First-principles data

| Formula | System | Theory | Remark | ⁷¹Ga QCC (C_Q) [MHz] |
|---|---|---|---|---|
| underdense amorphous InGaZnO4 of density 5.24 g/cm³ | Ga atom (bonded to 4 O at 1.81 to 1.99 Å), defect-free, melt-quenched sample 6 | LAK on r2SCAN geometries | such values missed their lab check; a learned potential made the glass | 24.8 |